Computed values

Hf4ZrN5 (space group I4/m)
functional: r2SCAN
formation energy from the elements: -1.90 eV atom⁻¹

LuHf2Ta4N8 (space group P2/m)
functional: r2SCAN
formation energy from the elements: -1.55 eV atom⁻¹

Y₂BiScO₆ (space group R3̄, rhombohedral)
functional: r2SCAN
formation energy from the elements: -3.15 eV atom⁻¹

MnAlTi₅TaO₁₆ (space group Cmm2, orthorhombic)
functional: r2SCAN+U
formation energy from the elements: -3.10 eV atom⁻¹

PtSbTe (space group P213)
functional: r2SCAN
formation energy from the elements: -0.43 eV atom⁻¹

CrRu11AlGe11 (space group P3)
functional: r2SCAN
formation energy from the elements: -0.29 eV atom⁻¹

Zr₁₂As₁₃ (space group P2/m, monoclinic)
functional: r2SCAN
formation energy from the elements: -1.25 eV atom⁻¹

Li2Ni12As7 (space group P-6)
functional: r2SCAN+rVV10
formation energy from the elements: -0.37 eV atom⁻¹

PdPtGa2 (space group Fm-3m)
functional: r2SCAN
formation energy from the elements: -0.56 eV atom⁻¹

CaSn₂Te₃ (space group Cmmm, orthorhombic)
functional: r2SCAN
formation energy from the elements: -0.73 eV atom⁻¹

Ca₂AgReO₆ (space group P2₁/c, monoclinic)
functional: r2SCAN
formation energy from the elements: -2.21 eV atom⁻¹

Ir6In2SnB3 (space group P-62m), no spin
functional: r2SCAN
formation energy from the elements: -0.28 eV atom⁻¹